Crystal; Symmetry; Case; Method; Remark; Result
cleavage of hydrogen from surface-bound RuO3(OH), with RuO4 and H both staying adsorbed, on RuAl(100) terminated by aluminum; -; -; harmonic transition-state theory on RPBE//rev-vdW-DF2; -; "log10(k_f/s⁻¹) at 200 °C -4.3; log10(k_f/s⁻¹) at 300 °C -1.4; log10(k_f/s⁻¹) at 400 °C 0.7"
elementary step TaBr5* + AlI2* → TaBr4* + AlBrI2* on Al-terminated Al3Ta(110); -; -; rev-vdW-DF2; "this method missed its lab check; close to its periodic image, so may depend on the cell's size"; barrier height from the separately adsorbed reactants 0.00 eV
aqueous reaction between H3PO4 and Ge(OH)3-F that breaks the Ge–F bond; -; 3 added explicit waters, c(etchant) = 1 mol/L, along the associative path; ωB97M-V/C-PCM//B3LYP-D4; "this method missed its lab check; the change with temperature is unreliable"; "log10(k_Eyring/s⁻¹) per bond at 80 °C with 1 mol/L etchant 6.1; log10(k_Eyring/s⁻¹) per bond at 160 °C with 1 mol/L etchant 5.3"
CN(ads) → C(ads) + N(ads) on Al3Sc(111) with Al/Sc termination; -; -; harmonic transition-state theory on r2SCAN+rVV10//rev-vdW-DF2; "the same calculation in rev-vdW-DF2 missed its lab check on barriers; an adsorbed atom has sunk below the surface"; log10 of the backward rate constant in site⁻¹ s⁻¹ at 300 °C and unit coverages -0.9
SiHCl3 adsorbed on Ru(0001), with a quarter layer of O in hcp hollows (2×2); -; coverage 0.99 per nm², reacted: split into SiCl2 (on O and Ru), H (on Ru) and Cl (on Ru), 1 Si-H and 1 Si-Cl bonds opened; vdW-DF2; not checked against measurements; reactive chemisorption energy, gas-phase reference (negative = exothermic) -1.44 eV
the reaction Mo(PF)F* → Mo(PF)* + F* on Mo(110); -; -; harmonic transition-state theory on r2SCAN+rVV10//rev-vdW-DF2; the same calculation in rev-vdW-DF2 missed its lab check on barriers; "log10(k_f/s⁻¹) at 200 °C 6.5; log10(k_f/s⁻¹) at 300 °C 7.6; log10(k_f/s⁻¹) at 400 °C 8.4; log10 of the backward rate constant in site⁻¹ s⁻¹ at 300 °C and unit coverages 9.8"
InAs; F-43m, No. 216; (111) coherent twin boundary, rotation twin, stretched 3% perpendicular to the twin plane, work against the corresponding constant stress counted; PBEsol on r2SCAN geometries; not checked against measurements; planar fault energy 13.6 mJ/m²
perovskite SrTiO3/SrHfO3 (111) superlattice; -; stress-free P21/c phase, 1/3 cation-plane repeat, pseudocubic a ≤ b ≤ c, monodomain, clamped (constant strain) at 0 K; r2SCAN+rVV10 with PBEsol's Born charges and ε∞; "not checked against measurements; omits the quantum motion that keeps real SrTiO3 non-polar"; "Tr(ε_static)/3 40.1; total (electronic + ionic) out-of-plane dielectric constant 35.9; static ε_r (E ∥ a) 40.1; total (electronic + ionic) dielectric constant along b 40.0; static permittivity ε_c 40.0"
β-Si3N4; P6_3/m, No. 176; O–O complex (O_i–O_i), charge -1, spin 1/2, about C1 symmetry, nucleus: N with 1 N at 1.36 Å and 2 Si at 1.73 to 1.75 Å, 1.36 Å from the atom with the most spin; DFT-HSE06; -; "smallest-magnitude principal value of the ¹⁴N hyperfine tensor 6.64 MHz; ¹⁴N principal hyperfine coupling constant (middle by magnitude) -7.72 MHz; ¹⁴N hyperfine A-tensor eigenvalue with the largest absolute value -8.19 MHz; core polarisation term of the ¹⁴N isotropic HFCC -3.95 MHz"
charge-compensated Sc-doped tetragonal ZrO2 (P42/nmc) with Sc on 6.25% of cation sites and vacancies on 1.56% of O sites; -; lattice-matched to the polar phase's (001) plane under +1% biaxial strain, own minimum-energy orientation, cation disorder from a single Zr30Sc2O63 SQS; DFT-PBEsol; the same calculation in r2SCAN+rVV10 missed its lab check; energy referenced to the polar Pca21 film 26.5 meV per formula unit
SiO2 (amorphous, low density); -; reaction Si-O + HF → Si-F + H-O of one molecule with one Si-O bond, attack on Si bonded to 4 O, cleaving one typical 1.62 Å bond to O that bridges 2 Si at 129°; transition-state theory on r2SCAN+rVV10; "not checked against measurements; the glass is a bond-switching model; may be several orders of magnitude too high; no tunnelling or back reaction"; "log10(k/s⁻¹) at 25 °C, with the molecule already next to the bond -9.3; decadic logarithm of the rate in s⁻¹, normalised per bond, with the dissolved molecules in equilibrium with 1 bar of gas at 25 °C -9.4"
amorphous form of Ga2O3; -; "O atom (bonded to 3 Ga; 3.22 Å from the defect) at interstitial H (charge -1; as a hydroxyl; nearest metals Ga at 2.5 Å, Ga at 2.6 Å, Ga at 2.6 Å, Ga at 2.7 Å and Ga at 3.0 Å)"; DFT-r2SCAN; "such values missed their lab check; a learned potential made the glass; metals trap two of the electrons, and in HSE06 such forms are almost never as stable as charge +1"; "¹⁷O NMR quadrupolar coupling parameter C_Q 5.72 MHz; electric-field-gradient (EFG) asymmetry η 0.28"
cubic Y2O3; Ia-3; Na on Y's site, on the 8a site with 6 O neighbours at a mean 2.28 Å; DFT-HSE06; the host's gap may be too narrow; "charge-state transition level (+/2+) referenced to the VBM 0.65 eV; charge-state transition level (+/2+) under the CBM 5.00 eV; charge-state transition level (2-/-) referenced to the VBM 1.12 eV; charge-state transition level (2-/-) under the CBM 4.54 eV"
CuAl2; I4/mcm; Ti migration by the vacancy mechanism, on Al's site, paired with a vacancy of Al; DFT-r2SCAN; this method missed its lab check; diffusion activation energy at constant vacancy concentration 0.66 eV
AlCu3; Pmmn, No. 59; Cu on the Al site (Cu_Al), axes labelled so that a is shorter than b; LAK + defect scattering theory; not checked against measurements; isotropic average of the dilute-limit defect resistivity per at.% 2.91 μΩ cm per at.%
Si; -; vacancy–Al complex (V_Si–Al_Si), total magnetic moment 1 μB for q = 0 and 2 μB for q = -1; HISS; "the spin is unsure; such values missed their lab check"; "lattice relaxation energy in charge state 0, starting from the relaxed structure of charge state -1 0.18 eV; Huang–Rhys factor for lattice relaxation after the charge-state change -1 → 0, evaluated in charge state 0 14; ħΩ (charge 0, 0/-1 configuration coordinate) 13 meV; lattice relaxation energy in charge state -1, starting from the relaxed structure of charge state 0 0.21 eV; Huang–Rhys factor for lattice relaxation after the charge-state change 0 → -1, evaluated in charge state -1 17; ħΩ (charge -1, 0/-1 configuration coordinate) 12 meV"
NH2 adsorption complex on clean Ti(0001); -; coverage 0.84 per nm², reacted: split into NH (on Ti) and H (on Ti), 1 N-H bond opened; rev-vdW-DF2; "the same calculation in r2SCAN+rVV10 missed its lab check; the program warned about an electronic state; other products may be lower"; reactive chemisorption energy, gas-phase reference (negative = exothermic) -6.14 eV
hydroxylated m-ZrO2(-111) surface (4.5 bridging OH/nm²); -; "MoCl5 adsorbed on a full inhibitor layer of aniline (bound by aniline + OH* → C6H6N* + H2O; 2.3 per nm²), surface cell area 1.33 nm²"; optB88-vdW//r2SCAN+rVV10; not checked against measurements; molecular ΔE_ads (negative for binding) -1.85 eV
an isolated pair of neutral O and Fe atoms; -; lowest electronic state found, positive if the Fe end is positive; scalar-relativistic r2SCAN; -; "μ(R = 0.125 Å) -1.80 D; μ(R = 0.15 Å) -0.95 D; μ(R = 0.2 Å) 0.61 D; μ(R = 0.25 Å) 0.81 D; μ(R = 0.3 Å) 0.43 D; μ(R = 0.35 Å) -0.19 D"
Al3Os2; I4/mmm, No. 139; randomly distributed Os_Al substitutional defects, 6.0 per 100 lattice sites, i.e. 10% of the Al sublattice, ferromagnetic initialization, static lattice, directionally averaged; r2SCAN + Kubo-Greenwood on PBEsol geometries; "not checked against measurements; over 15% unsure, as the sampled cells differ; some moments ended antiparallel, which may not be the lowest order; this functional tends to overestimate metals' moments"; "spin-up residual resistivity (spin parallel to the initial moments) 470 μΩ·cm; residual resistivity ρ_↓ of the spin channel antiparallel to the initial magnetic moments 460 μΩ·cm"
Si0.5Ge0.5(100) 2×1 with a single F bonded to each dimer atom; -; "etch step (*Si)2GeF2 + HF(g) → (*Si)GeF3 + *SiH (HF breaking the Ge-Si back bond; once the site has reacted with 1 F2), 1.22 nm² cell, Ge site starting with 1.72 and 1.77 Å bonds to F and 2.39 and 2.40 Å bonds to Si"; HSE06-D3(BJ)//r2SCAN+rVV10; "not checked against measurements; one random arrangement of the alloy"; "adsorption energy E_ads prior to reaction, with negative values for exothermic adsorption -0.42 eV; reaction energy with the separated reactants as the zero of energy -0.08 eV"
7 at.% F-doped silica glass (SiOF) modeled as Si36F8O68; -; reaction Si-O + NH3 → Si-NH2 + H-O of one molecule with one Si-O bond, attack on Si bonded to 4 O, cleaving one typical 1.62 Å bond to O that bridges 2 Si at 142°; transition-state theory on r2SCAN+rVV10; "not checked against measurements; the glass is a bond-switching model; other bonds change too; may be several orders of magnitude too high; no tunnelling or back reaction"; decadic logarithm of the rate in s⁻¹, normalised per bond, with the dissolved molecules in equilibrium with 1 bar of gas at 25 °C -20.9
bare InP(110); -; "C atom (in C2H6N; bonded to 3 H and N; one of 2 alike) of the adsorbed product of the step SiMe3(NMe2) → SiMe3* + NMe2*, coverage 0.68 per nm²"; PBEsol ΔSCF on r2SCAN+rVV10 geometries; "not checked against measurements; the product may have lower forms"; binding-energy offset of the C 1s XPS peak from that of C bonded to 3 H and one N in gas-phase N-(trimethylsilyl)dimethylamine -1.54 eV
the Σ5 (001) twist grain boundary in bcc Nb; -; -; DFT-PBEsol; not checked against measurements; separation work 3.96 J m⁻²
ZnEt2 adsorbed on amorphous Al2O3 with 7.2 OH per nm²; -; coverage 0.45 per nm², reacted: split into ZnC2H5 (on O) and C2H5 (on Al), 1 Zn-C bond opened; ωB97M-V//r2SCAN+rVV10; "not checked against measurements; one small patch, and a learned potential made the glass; the surface is metastable, as it has a lower form; other products may be lower"; reactive chemisorption energy, gas-phase reference (negative = exothermic) -1.50 eV
reaction Ta(N(CH3)2)5(g) + 2/3 Si3H8(g) → TaSi2(s) + 5 CH3NCH2(g) + 31/6 H2(g); -; -; RPBE//rev-vdW-DF2; this method missed its lab check, putting depositions too far uphill; "reaction energy from total electronic energies 3.67 eV; Gibbs free energy of reaction at 200 °C and 1 bar partial pressure of each gas -2.94 eV; Gibbs free energy of reaction at 300 °C and 1 bar partial pressure of each gas -4.11 eV; Gibbs free energy of reaction at 400 °C and 1 bar partial pressure of each gas -5.28 eV"
cleavage of oxygen from surface-bound HCO, with CH and O both staying adsorbed, on NbSi2(10-12) terminated by silicon; -; -; rev-vdW-DF2; this method missed its lab check; activation energy from the adsorbed reactant 0.34 eV
cleavage of hydrogen from surface-bound AlH(CH3)Br, with Al(CH3)Br and H both staying adsorbed, on Al3Ti(110) terminated by aluminum; -; -; r2SCAN+rVV10//rev-vdW-DF2; the same calculation in rev-vdW-DF2 missed its lab check; "activation energy from the adsorbed reactant 0.19 eV; transition-state energy referenced to the vapor-phase reactant -1.83 eV"
the gas-phase reaction Fe(CO)5 → Fe(CO)4 + CO; -; -; a collision-limit estimate on ωB97M-V//PBE0-D3(BJ); "not checked against measurements; unsure, as CCSD(T) disagrees; a ground state's spin is unsure"; "upper bound on log10(k∞/s⁻¹) at 200 °C 4.9; upper bound on log10(k∞/s⁻¹) at 300 °C 7.4; upper bound on log10(k∞/s⁻¹) at 400 °C 9.2"
amorphous HfO2 with 6.7 OH/nm²; -; "reaction O-H* + Ru(EtCp)2 → O-Ru(EtCp)* + EtCpH (Ru(EtCp)2 = bis(ethylcyclopentadienyl)ruthenium) at a full inhibitor layer of 3-hexyne (bound by hexyne + H* → C6H11*; 2.5 per nm²), A = 1.19 nm², P = 10 Pa"; transition-state theory on rev-vdW-DF2//r2SCAN+rVV10; "not checked against measurements; from a constrained structure, not a true saddle; one patch of a glass that a learned potential made; with estimated vibrations"; "Arrhenius activation energy of the surface reaction starting from the adsorbed state at 250 °C 2.68 eV; common logarithm of the forward reaction rate coefficient (per second, from the adsorbed state) at 250 °C -13.4; log10 of the reactive sticking probability at 250 °C -26.3"
fluorinated rutile SnO2(110), with 9.3 F per nm²; -; reaction Sn* + 4 F* + 2 Hhfac(g) → Sn vacancy + SnF2(hfac)2(g) + 2 HF(g) at a top Sn atom (originally bonded to 5 O and 1 F), 1.29 nm² cell; rev-vdW-DF2//r2SCAN+rVV10; "r2SCAN+rVV10 missed its lab check on which materials etch; sensitive to the slab's thickness"; net reaction energy per atom removed 4.15 eV
gaseous TaEtCl2⁺; -; doublet, rearranged, cation of: dichloro(ethyl)tantalum; ωB97X-D3(BJ); -; vibrational zero-point energy 1.801 eV